Simulation summary

At the r²SCAN+rVV10 level, the (010) facet of NbSbF10 (space group P-1, no. 2) (top layer F, then F and F, from the bulk band edges) shows an electron affinity of 5.45 eV.